Computed values

| crystal | system | functional | remark | net growth per cycle (GPC) of Pt at 300 °C [atoms/nm²] | net growth per cycle (GPC) of Pt at 400 °C [atoms/nm²] |
|---|---|---|---|---|---|
| thermal ALD of Pt on Pt(111) from Pt(CH2CHCH2)2, then H2 | doses: 10 Pa for 2 s then 100 Pa for 10 s, with 5 s purges | a mean-field microkinetic model on RPBE//rev-vdW-DF2 (worse than guessing on published processes) | this model missed its lab check; the precursor already loosens a ligand as it lands; the model has no sink for the precursor's carbon, so any that stays limits growth; unlimited, CVD-like growth from an endless supply of gas, with solid C favoured | 6.0 | 6.2 |